zinc-blende GaAs [F-43m], Si on As's site next to a vacancy of Ga, in its lowest form at each charge
functional: HSE
remark: the pair may not be bound
algebraically smallest eigenvalue of P$_{ij}$, the elastic dipole tensor, in the -3 charge state with E$_{F}$ at the valence-band edge (positive if the crystal expands): -9.9 eV
middle principal elastic dipole moment at charge -3, Fermi level at VBM (sign convention: positive expands the crystal): -3.9 eV
largest elastic dipole eigenvalue at charge -3, Fermi energy at the valence-band maximum (positive if the lattice expands): -3.9 eV

amorphous Ga-Zn-O with Ga:Zn = 5:1, Ga atom (neighbours O at 1.88, 1.95, 2.03 and 2.11 Å; H at 1.55 Å; nearest metal Ga at 3.03 Å; 1.55 Å from the defect) at interstitial H (charge -1; as H on metal; nearest metals Ga at 1.6 Å, Ga at 2.7 Å, Ga at 3.2 Å, Ga at 3.2 Å and Zn at 3.4 Å)
functional: LAK ΔSCF on r²SCAN geometries
remark: not checked against measurements; a learned potential made the glass; usually not the lowest form at this charge; includes a lasting rearrangement of the glass; without the cell's charged background, about 0.2 eV higher per unit of positive charge
ΔE$_{B}$(Ga 2p) with respect to the pristine-film Ga average: -0.61 eV

silicon-I, Sn on a lattice site next to Zn on a lattice site (Sn$_{\mathrm{Si}}$–Zn$_{\mathrm{Si}}$), spin state with total moment 0 μB for defect charge 0 and 1 μB for defect charge -1
functional: r²SCAN
remark: this method missed its lab check
(1-/0) CTL above the VBM: 0.27 eV
(1-/0) CTL below the CBM: 0.50 eV

a shorted capacitor of tetragonal (P4mm) PbTiO3 (001) between Al(001) electrodes, 16 cation planes thick, ending in TiO2 below and PbO above, fcc Al strained to fit the film, abrupt single-domain model, polarized away from the top interface, at the interface that the polarization points toward
functional: r²SCAN+rVV10
remark: not checked against measurements; an electrode reconstructed
area-normalised count of contacts from film oxygen to electrode aluminum: 13.3 per nm²
d$_{min}$(O_film–Al_electrode): 1.97 Å
average length of interfacial contacts between O atoms of the film and Al atoms of the electrode: 1.98 Å
area-normalised count of contacts from film titanium to electrode aluminum: 26.6 per nm²
d$_{min}$(Ti_film–Al_electrode): 2.77 Å
average length of interfacial contacts between Ti atoms of the film and Al atoms of the electrode: 2.78 Å

InGaZnO$_{4}$ (amorphous, low density, 5.24 g/cm³), In atom (neighbours O at 2.05, 2.09 and 2.14 Å; nearest metal Zn at 3.03 Å; 3.3 Å from the defect) with the most spin in its sphere at an O vacancy holding one H (charge 0; as H on metal; the missing O was bonded to 2 In and 2 Zn; nearest metals Zn at 1.8 Å, Zn at 2.0 Å, Ga at 3.3 Å, In at 3.3 Å and In at 3.4 Å)
functional: LAK on r²SCAN geometries
remark: not checked against measurements; a learned potential made the glass; it may ionize in a larger cell; the isotropic part lacks core polarization; this form is never the stable one in HSE06
a$_{iso}$(¹¹⁵In): 5440 MHz
principal hyperfine parameter A$_{ii}$ of ¹¹⁵In (smallest in magnitude): 5359 MHz
intermediate-magnitude principal value of the ¹¹⁵In hyperfine tensor: 5366 MHz
A$_{max}$(¹¹⁵In) (hyperfine principal value of largest magnitude): 5594 MHz

titanium (Ti) [P6$_{3}$/mmc, hexagonal], self-supporting film (orientation (0001), thickness 1.16 nm), number of atomic layers: 5, T: 300 K, transport axis: [1$\bar{1}$00]
functional: RPBE on rescaled r²SCAN geometries
remark: not checked against measurements; functionals differ widely on its moments
width-normalised ballistic conductance for a chemical potential shift of -0.2 eV: 9.78 G₀/nm
width-normalised ballistic conductance for a chemical potential shift of -0.1 eV: 8.49 G₀/nm
width-normalised ballistic conductance for a chemical potential shift of +0.1 eV: 10.5 G₀/nm
width-normalised ballistic conductance for a chemical potential shift of +0.2 eV: 14.0 G₀/nm

interstitial B at the coincidence interface of RhAl(110) with O-terminated α-quartz SiO$_{2}$(0001), site of lowest segregation energy, one solute atom per 1.25 nm², near-coincidence match of 10:6 surface cells, in-plane rotation 0°, misfit accommodated by straining SiO$_{2}$ 0.9% and -1.1%
functional: r²SCAN
remark: an idealized interface, with no sites tried inside the SiO2; the partner has distorted; a lower structure may exist
Bader charge of the B solute: 1.55 e
Voronoi cell volume of the B solute: 10.4 Å3

cation-codoped polar orthorhombic HfO$_{2}$ containing Sr (6.25% of cation sites) and W (6.25% of cation sites), stress-free, one SQS (Hf$_{28}$Sr$_{2}$W$_{2}$O$_{64}$), homogeneous switching, polar layers become spacers and spacers become polar
functional: r²SCAN
remark: not checked against measurements
energy offset of the reversed-polarization state from the starting state, without dopant migration: -7.0 meV per formula unit
P$_{s}$ along c (ΔP/2): 50.1 μC/cm²

gallium antimonide (GaSb) [F$\bar{4}$3m, cubic], Sb knock-on, primary knock-on atom with 4 bonds to Ga, initial kinetic energy 13.1 eV, directed along [0.75 0.4 1], 54° from head-on with a bonded neighbor, aimed 1.4 Å wide of the Sb atom 4.1 Å ahead, one 144-atom simulation at 0 K
functional: r²SCAN molecular dynamics
PKA displacement magnitude Δr(t = 7.68 fs): 0.35 Å
PKA displacement magnitude Δr(t = 10.19 fs): 0.46 Å
PKA displacement magnitude Δr(t = 15.32 fs): 0.68 Å
PKA displacement magnitude Δr(t = 23.34 fs): 1.02 Å
PKA displacement magnitude Δr(t = 34.66 fs): 1.46 Å
PKA displacement magnitude Δr(t = 53.19 fs): 2.12 Å

La$_{3}$Rh$_{4}$Ge$_{4}$ [Immm, orthorhombic], r2SCAN-optimized geometry with lattice parameters a < b < c
functional: HSE06 + Boltzmann transport with a constant mean free path
remark: not checked against measurements
transverse ordinary magnetoresistance Δρ/ρ$_{0}$ (three-axis mean, B × mean free path = 100 T·nm): 1.6 %
transverse ordinary magnetoresistance Δρ/ρ$_{0}$ (three-axis mean, B × mean free path = 1000 T·nm): 49 %
orbital Δρ/ρ (B ∥ I, three-axis average, Bℓ = 100 T nm): 0.31 %
orbital Δρ/ρ (B ∥ I, three-axis average, Bℓ = 1000 T nm): 7.1 %

β-Si$_{3}$N$_{4}$(0001) (NH$_{2}$: 6.0 nm⁻², NH: 6.0 nm⁻²), etch step (*N)2(*NH)SiF + HF(g) → (*N)2SiF2···*NH2 (HF adding across the Si-N back bond (to *NH); biaxially strained by +4%), 1.62 nm² surface cell
functional: r²SCAN+rVV10
ΔZPE‡ (relative to the adsorbed state): 0.05 eV

the reaction H2O* → OH* + H* on Ru(0001) precovered with 3.1 Me-amd per nm², 1.59 nm² cell, Me-amd: N,N'-dimethylacetamidinate
functional: optB88-vdW//rev-vdW-DF2
remark: not checked against measurements
reaction energy at infinite separation of the adsorbed species: -0.49 eV

am-Al$_{2}$O$_{3}$ with a surface F concentration of 7.2 at./nm², surface Al atom (bonded to 4 O and F; 6.3 Å below the adsorbate-free surface's top heavy atom) beside intact adsorbed MgCp2, adsorbate coverage of 0.90 per nm²
functional: HSE06 ΔSCF on r²SCAN+rVV10 geometries
remark: its lab check passed, but had no case like this; one small patch, and a learned potential made the glass; the surface is metastable, as it has a lower form; partly dissociated, with a bond stretched by over 18%; its calibration, in a metal, may not carry over; a bond of the surface opens
Al 2p3/2 binding energy (referenced to the vacuum level of the adsorbate-free surface, calibrated to one measured line): 80.73 eV

Al$_{2}$O$_{3}$ on In$_{0.5}$Ga$_{0.5}$As(001) with cation termination, added O atom (bonded to 1 H at 0.96 Å and 1 Ga at 1.83 Å with an angle of 110°; 0.3 Å into the amorphous Al2O3 from the interface) at a Ga dangling bond (backed by two As and one O) with added OH (charge 0; 0.2 Å into the amorphous Al2O3 from the interface) in a stack
functional: HSE06 ΔSCF
remark: atoms' shifts narrowly missed their lab check; one small model of the interface; the alloy is an ordered stand-in
O 1s binding energy shift relative to the average inside the defect-free amorphous Al$_{2}$O$_{3}$: -0.54 eV

the reaction SiH4* → SiH3* + H* on Mo(110) precovered with 1.7 acac per nm², 1.75 nm² cell, acac: acetylacetonate
functional: optB88-vdW//rev-vdW-DF2
remark: not checked against measurements; the layer rearranges into a higher form than its reference, and a lower one may exist; an adsorbed state may be short-lived; it may split as it lands; the search may have missed a lower arrangement of the layer
reaction energy at infinite separation of the adsorbed species: -0.71 eV

β-gallium oxide [C2/m, monoclinic], Li substituting for Ga next to S substituting for O (Li$_{\mathrm{Ga}}$–S$_{\mathrm{O}}$), global-minimum configuration found for each charge state
functional: HSE
remark: not checked against measurements
(2-/0) CTL above the VBM: 2.54 eV
pressure coefficient of the energy separation from the VBM up to the (0/-2) level: 8 meV/GPa
pressure coefficient of the (0/-2) transition level relative to the conduction band, as depth below the CBM: 38 meV/GPa